Calculated properties

| Compound | Symmetry | Case | Theory | Remark | Result |
|---|---|---|---|---|---|
| ordered Hf0.5Zr0.5O2 | No. 7 | silicon-strontium pair (Si_Hf–Sr_Hf), alloy with ordered site occupancies, energetically preferred defect structure taken separately for each charge | r2SCAN | not checked against measurements | P_min (q = -2, EF at VBM), lowest principal value of the elastic dipole tensor Pij (P > 0 for expansion) -0.1 eV; P2 (principal elastic dipole components ordered P1 ≤ P2 ≤ P3, positive = expansive), q = -2, EF = E_VBM 18.9 eV; highest principal component of the elastic dipole tensor, P_max (charge state -2, Fermi level at the valence band maximum, positive for expansion of the host) 26.1 eV |
| zinc-blende AlAs | - | fluorine interstitial (F_i), -1 charge state, 1 × 10²⁰ defects per cm³, excluding phonon scattering by free carriers | HSE06 (partly with r2SCAN force constants) + T-matrix and Boltzmann transport | the same calculation in r2SCAN missed its lab check on dopants that give free carriers; the defect's scattering is probably a little low | κ_lat at 300 K with boundary scattering (L = 20 nm) 7.12 W/mK; κ_lat at 300 K with boundary scattering (L = 100 nm) 15.2 W/mK; κ_lat at 300 K with boundary scattering (L = 1000 nm) 29.0 W/mK |
| α-cristobalite SiO2(101) with a single-silanol density of 4.9 nm⁻² | - | band of the antisymmetric C-H stretch of CH3 bonded to N (mixed with the symmetric C-H stretch of CH3 bonded to C; 2 modes per cell) at the reacting site before the step O-Hf(NEtMe)(OH)2* + H2O → O-Hf(OH)3* + HNEtMe (earlier: Hf(NEtMe)4 binds at O-H and loses NEtMe as HNEtMe, then H2O replaces the grafted group's NEtMe with OH, releasing HNEtMe (twice)), simulation cell of 1.6 nm² | rev-vdW-DF2 | such values missed their lab check in r2SCAN+rVV10 | intensity-weighted centroid of the harmonic frequencies 2951 cm^-1 |
| ordered In0.25Al0.75P | No. 215 | potassium dopant on an indium site (K_In), alloy with ordered site occupancies | DD-RSH-CAM | a further charge may be stable | most positive stable charge state 3 e; lowest stable charge state -2 e |
| single Co adatom on a pseudomorphic monolayer Co film on Ru(0001) | - | - | RPBE | the same calculation in r2SCAN+rVV10 missed its lab check on metal adatoms; it's partly embedded in the top layer; the added element's arrangement is assumed | energy of adsorption from the free atom (negative for stable adsorption) -3.569 eV |
| diffusion of the interstitial C along the coincidence interface of NiAl(110) with O-terminated α-quartz SiO2(0001) | - | lattices matched 15:8 by surface cells, in-plane rotation 30°, SiO2 lattice strained to fit by 2.9% and 0.8% | RPBE | the same calculation in r2SCAN missed its lab check; an idealized interface; some host atoms leave their sites in the lowest form | ΔEm ([001]) 1.52 eV; ΔEm ([1-10]) 1.52 eV; migration barrier along the easiest direction, referenced to bulk 1.11 eV; migration barrier in the easiest direction minus the bulk's, plus the segregation energy -1.22 eV |
| Pt(111) surface reaction step Al(CH3)3(s) + PtF6(s) → Al(CH3)3F(s) + PtF5(s), with (s) denoting an adsorbed surface species | - | - | optB88-vdW//rev-vdW-DF2 | the same calculation in rev-vdW-DF2 missed its lab check; a bond is so stretched that an adsorbate may be little more than its pieces; only an estimate, as no saddle converged; the top lies below the separated reactants or products | activation energy relative to the separately adsorbed reactants -0.17 eV |
| polar o-phase (Pca21) Hf0.5Zr0.5O2(001) with RuAl(110) top and bottom contacts shorted together | - | 8 cation planes thick, ordered alloy, CsCl-type RuAl strained to fit the film, abrupt single-domain model, polarization counted from cubic fluorite, with 1 O removed for each outermost cation at its top interface, polarized toward the top interface | r2SCAN+rVV10 | not checked against measurements | zero-field surface-normal polarization of the local structure at mid-thickness (cubic fluorite taken as P = 0) 42.7 μC/cm2; D at the film center 39.9 μC/cm2; mid-film strain along the film normal, referenced to bulk with identical in-plane lattice constants 0.4 %; average out-of-plane polar displacement of cations relative to anions in the bulk 0.29 Å |
| sapphire (Al2O3) | - | carbon-carbon pair (C_Al–C_Al), q = +3, S = 1/2, approximately C1 symmetry | PBEsol on HSE06 geometries | - | combined contribution of all aluminum atoms to the net spin magnetisation -0.01 electrons; combined contribution of all carbon atoms to the net spin magnetisation 0.00 electrons; combined contribution of all oxygen atoms to the net spin magnetisation 1.01 electrons |
| inward hydrogen diffusion at TaSi2(10-12) (Si-terminated) | - | 9.8 H atoms per nm² adsorbed (10 per cell), weakest-bound atom only, from the most stable surface site to the most stable site no deeper than 2.15 Å, remaining H left on the surface, over-the-barrier only | BEEF-vdW + harmonic transition-state theory on rescaled rev-vdW-DF2 geometries and vibrations | not checked against measurements; metastable, as a structure with another adatom moved lies lower | lg(k/s⁻¹) at 200 °C 0.2; lg(k/s⁻¹) at 300 °C 2.5; lg(k/s⁻¹) at 400 °C 4.1 |
| a-GaZnO (Ga:Zn = 1:5) | - | Zn atom (bonded to 3 O and 1 H; to 5 O without the defect; 1.68 Å from the defect) at an O vacancy holding two H (charge 0; as two H on metals; the missing O was bonded to 1 Ga and 3 Zn; nearest metals Ga at 1.6 Å, Zn at 2.1 Å, Zn at 2.2 Å, Zn at 3.0 Å and Zn at 3.5 Å) | LAK on r2SCAN geometries | such values missed their lab check; a learned potential made the glass; includes a lasting rearrangement of the glass | ⁶⁷Zn quadrupole coupling constant (C_Q) -23.7 MHz |
| amorphous mixed oxide of indium, gallium and zinc in the atomic proportions 4:1:1 | - | O atom (bonded to 4 In; 3.43 Å from the defect) at an O vacancy (charge +2; the missing O was bonded to 4 In; nearest metals In at 2.0 Å, In at 2.3 Å, In at 2.5 Å, In at 2.6 Å and In at 3.1 Å) | HSE06 on r2SCAN geometries | such values missed their lab check; a learned potential made the glass; includes a lasting rearrangement of the glass | ¹⁷O NMR quadrupolar coupling parameter C_Q -3.00 MHz |
| CH3N(CH3)CHCH* → N(CH3)2* + C2H2* on Al-terminated NiAl(100) | - | - | optB88-vdW//rev-vdW-DF2 | not checked against measurements | ΔE_rxn (species adsorbed separately) -0.54 eV |
| 4H-SiC | No. 186 | rhenium dopant on a silicon site (Re_Si), 4H polytype, charge +2, spin 1/2, on the quasi-cubic site of Si, about C1 symmetry, nucleus: Si with 4 C at 1.87 to 1.94 Å, 3.18 Å from the atom with the most spin | DD-PBE0 on HSE06 geometries | - | ∫(ρ↑ − ρ↓) dV over the atom's Voronoi cell 0.015 electrons |
| monoclinic HfO2 | P21/c | S on O's site, charge +2, at a 3-fold site of O, C1 symmetry, atom: the defect's S, with 1 O and 3 Hf as neighbours | HSE06 at r2SCAN's lattice | - | ωE (stiffest axis, all other atoms clamped) 486 cm^-1 |
| isolated Mo adatom on Al(111) under 1.5% biaxial tensile strain | - | - | r2SCAN+rVV10 | not checked against measurements; a lower route may have been missed; functionals disagree on its spin | activation energy for adatom exchange with a surface atom 0.235 eV |